## TiTa(1 1 0) (space group Pm-3m, No. 221), 4.6 Å thick
rev-vdW-DF2 results
vacuum work function: 4.4 eV

## Ta2Nb3CN4 (space group Cm), neutral H interstitial, 30-atom cell
PBEsol results
N(E) within ~0.4 eV of E_F: 0.240 states/eV per atom